First-principles data

DFT (r2SCAN) gives CuAuSi in Fmmm a formation enthalpy of -0.01 eV atom⁻¹. r2SCAN+rVV10 predicts that Ca1 Cl8 Li2 Np1 in P-1 has a formation enthalpy of -2.29 eV atom⁻¹. DFT (r2SCAN) predicts that Co2Ni4Pt3 in C2/m has a formation enthalpy of -0.11 eV atom⁻¹. r2SCAN+U gives Ni1 O6 Te1 Zn2 in C2/c a formation enthalpy of -1.42 eV atom⁻¹. r2SCAN+rVV10 gives Br2 Cl4 Hf1 K2 in C2/m a formation enthalpy of -2.15 eV atom⁻¹. DFT (r2SCAN) predicts that Cr1 Ni3 Rh12 in P4/mmm has a formation enthalpy of -0.03 eV atom⁻¹. DFT (r2SCAN) gives Co1 Mn1 in Pmm2 a formation enthalpy of 0.10 eV atom⁻¹. DFT (r2SCAN) gives Tm6TeO12 in R-3 a formation enthalpy of -3.50 eV atom⁻¹. r2SCAN+rVV10 predicts that C6H5BrN2O in P2_1/c has a formation enthalpy of -0.17 eV atom⁻¹. DFT (r2SCAN) predicts that Al1 Fe1 Pt2 in Pmmm has a formation enthalpy of -0.68 eV atom⁻¹. DFT (r2SCAN) predicts that Bi1 Mn1 O8 Pa2 in I-4 has a formation enthalpy of -2.87 eV atom⁻¹. DFT (r2SCAN) gives F4 K1 in P4/mbm a formation enthalpy of -1.19 eV atom⁻¹. r2SCAN+rVV10 gives Ag2 Hf1 Na2 Te4 in C2/m a formation enthalpy of -0.72 eV atom⁻¹. r2SCAN+rVV10 predicts that Ba1 Cl8 Ga2 Hf1 in P2/m has a formation enthalpy of -1.87 eV atom⁻¹. DFT (r2SCAN) predicts that Mo1 N3 Y1 in Cmcm has a formation enthalpy of -1.10 eV atom⁻¹. r2SCAN+rVV10 gives Cu3ZrTe4 in P-43m a formation enthalpy of -0.40 eV atom⁻¹. r2SCAN+rVV10 gives Cs1 Gd1 Se2 Te1 Zn1 in Cmcm a formation enthalpy of -1.51 eV atom⁻¹. DFT (r2SCAN) gives Ca2 La2 Pd1 Pt2 in C2/m a formation enthalpy of -0.88 eV atom⁻¹. DFT (r2SCAN) predicts that Ca5 O6 Yb1 in C2/m has a formation enthalpy of -3.21 eV atom⁻¹. r2SCAN+rVV10 predicts that C7H3Li2NO4 in C2/c has a formation enthalpy of -0.77 eV atom⁻¹. r2SCAN+rVV10 gives Cs2 Mn1 Rh1 S4 in C2/c a formation enthalpy of -0.96 eV atom⁻¹. r2SCAN+rVV10 predicts that Cl12 Ir1 Rb4 Sb1 in P4/mmm has a formation enthalpy of -1.60 eV atom⁻¹. DFT (r2SCAN) predicts that Ca1 Pd1 Sr2 in Pnma has a formation enthalpy of -0.37 eV atom⁻¹. DFT (r2SCAN) predicts that Eu1 P2 Pa1 in R-3m has a formation enthalpy of -1.51 eV atom⁻¹. DFT (r2SCAN) gives Au1 In1 Nb2 in I4/mmm a formation enthalpy of -0.18 eV atom⁻¹. DFT (r2SCAN) predicts that Li4 O6 Re1 Zn1 in C2 has a formation enthalpy of -1.98 eV atom⁻¹. r2SCAN+U+rVV10 predicts that Br3 Cl1 Cu1 Rb2 in Immm has a formation enthalpy of -1.39 eV atom⁻¹. DFT (r2SCAN) gives Ga1 S4 V2 in Imm2 a formation enthalpy of -0.90 eV atom⁻¹. r2SCAN+rVV10 predicts that Co2 Te3 Ti1 in P2_1/m has a formation enthalpy of -0.39 eV atom⁻¹. r2SCAN+U predicts that F6 Fe2 Sr1 in C2/m has a formation enthalpy of -3.06 eV atom⁻¹. DFT (r2SCAN) predicts that Ca3 Pd4 Sr1 in P4/mmm has a formation enthalpy of -0.62 eV atom⁻¹. DFT (r2SCAN) gives Ti6O11(OH)2 in C2/m a formation enthalpy of -2.96 eV atom⁻¹.